DFT results

* LaPd6Cu6 [C2/m], neutral N interstitial, 26-atom cell, from the pure elements: r²SCAN+SOC (remark: doubtful: it includes the strain energy of another functional's geometry) E_form 1.32 eV
* Ga2PdPtZr2(11-20) surface [P-6m2, #187], t_film = 11.2 Å: r²SCAN+SOC vacuum work function 4.57 eV